Computed values

When GeSeS (P2/m, no. 10) is calculated with r2SCAN, the ⟨dNN⟩ (Ge site, 6-fold coordination) is 2.785 angstrom.
When CdZnGeO4 (P2/m) is calculated with r2SCAN, the ⟨dNN⟩ (Ge site, 6-fold coordination) is 1.924 angstrom.
When Ge3Sn2SeTe4 (Cm, no. 8) is calculated with r2SCAN, the ⟨dNN⟩ (Ge site, 6-fold coordination) is 3.047 angstrom.
When Ge3Sn2Se2Te3 (C2/m, no. 12) is calculated with PBEsol, the ⟨dNN⟩ (Ge site, 6-fold coordination) is 2.913 angstrom.
When Ge5S6 (C2/m, no. 12) is calculated with PBEsol, the ⟨dNN⟩ (Ge site, 6-fold coordination) is 2.591 angstrom.
When Nb2Zr2Ge3 (C2/m, no. 12) is calculated with r2SCAN, the ⟨dNN⟩ (Ge site, 6-fold coordination) is 2.702 angstrom.
When Ge3Sn3Se4Te2 (C2/m, no. 12) is calculated with r2SCAN, the ⟨dNN⟩ (Ge site, 6-fold coordination) is 3.007 angstrom.
We ran r2SCAN on Hf3Y4Ge3O18 (Cm, no. 8) and found that its ⟨dNN⟩ (Ge site, 6-fold coordination) is 1.913 angstrom.
We ran r2SCAN+rVV10 on Ge2SSe3 (Pm, no. 6) and found that its ⟨dNN⟩ (Ge site, 6-fold coordination) is 2.520 angstrom.
When Sc6GeC (P2/m, no. 10) is calculated with r2SCAN, the ⟨dNN⟩ (Ge site, 6-fold coordination) is 2.689 angstrom.
When CdGeZn2O4 (P2/m) is calculated with r2SCAN, the ⟨dNN⟩ (Ge site, 6-fold coordination) is 2.345 angstrom.
We ran PBEsol on Mg2Ge2S3Se (C2/m, no. 12) and found that its ⟨dNN⟩ (Ge site, 6-fold coordination) is 2.719 angstrom.
When Ge4S3Te (C2/c, no. 15) is calculated with PBEsol, the ⟨dNN⟩ (Ge site, 6-fold coordination) is 2.780 angstrom.
When Ge5S2SeTe2 (C2/m, no. 12) is calculated with r2SCAN, the ⟨dNN⟩ (Ge site, 6-fold coordination) is 2.846 angstrom.